Calculated properties

Crystal, Space group, Case, Method, Result
Ga3AlO6 (010), P-1, -, r2SCAN meta-GGA, surface energy 0.75 J/m2
Ni7Mn23O40, C2, -, r2SCAN+U, largest atomic moment 4.01 μB; magnetisation 1.25 T; lead of parallel spins over the best other order -28 meV per magnetic atom
ZnGeSiO5, P2/c, -, r2SCAN meta-GGA, density 3.42 g/cm³; energy above competing phases 73 meV/atom; cohesive energy 5.20 eV/atom
Bi2SiS5, P21/c, -, r2SCAN+rVV10, density 4.74 g/cm³; energy above competing phases 31 meV/atom; cohesive energy 3.70 eV/atom
Cu4O, P63/mmc, -, r2SCAN meta-GGA, formation energy -0.09 eV/atom
NaHgAs (010), Pnma, -, r2SCAN meta-GGA, surface energy 0.31 J/m2
Ba5Ru2O10, P63/mmc, -, r2SCAN meta-GGA, bulk modulus 89 GPa
CuPtS2, P2/m, -, r2SCAN+rVV10, net magnetic moment 0.00 μB/atom
NiPd2F6, P21/c, -, r2SCAN+U, formation energy -1.67 eV/atom
AgBiS (001), Pnma, -, r2SCAN+rVV10, surface energy 0.27 J/m2
double perovskite Cs2CuSbCl6 (100), -, -, r2SCAN meta-GGA, surface energy 0.20 J/m2
Rh2OS2, R-3m, -, r2SCAN+rVV10, net magnetic moment 0.00 μB/atom
AuWSe3, P-1, -, r2SCAN+rVV10, volume 22.9 Å³/atom
AlTaWO7, C2, no spin, r2SCAN+rVV10, formation energy -2.83 eV/atom
HgMn4Te4, P4/nmm, -, r2SCAN+rVV10, formation energy -0.49 eV/atom
GaMoTe2, F-43m, -, r2SCAN+rVV10, formation energy -0.09 eV/atom